{"compound": "Y2NiIrB2N2", "space_group": "#115", "method": "r²SCAN", "quadrupole coupling size (N) [MHz]": 0.299, "highest NQR line (N) [MHz]": 0.268}
{"compound": "TlYP2S6", "space_group": "#4", "method": "r²SCAN", "theoretical band gap [eV]": 2.47}
{"compound": "V3RuRh6", "space_group": "#11", "method": "r²SCAN", "field gradient Vzz (Ru) [×10²¹ V/m²]": -2.89, "field gradient's asymmetry (Ru)": 0.67, "quadrupole coupling size (Ru) [MHz]": 32.1, "highest NQR line (Ru) [MHz]": 8.98}
{"compound": "Sr2FeTcO6", "space_group": "#87", "method": "r2SCAN+U", "mean interband ε2 from 800 to 2500 nm": 0.38}
{"compound": "Ta2WRh", "space_group": "P4/mmm", "method": "r²SCAN", "interband ε2 (3 eV)": 19, "interband ε2 (5 eV)": 18}
{"compound": "Li3CmSb2", "space_group": "#164", "method": "HSE", "theoretical gap of one spin [eV]": 1.02}
{"compound": "Pb3GeO5", "space_group": "#4", "method": "r²SCAN", "distance to the next valence band [eV]": 0.11}
{"compound": "Sc4RuInGa2", "space_group": "R-3m", "method": "r²SCAN", "plasma frequency [eV]": 3.08, "rms Fermi velocity [×10⁵ m/s]": 4.20, "resistivity times mean free path [×10⁻¹⁶ Ω m²]": 22.6, "lowest plasma frequency [eV]": 3.03, "highest plasma frequency [eV]": 3.16, "resistivity times mean free path along best axis [×10⁻¹⁶ Ω m²]": 21.9}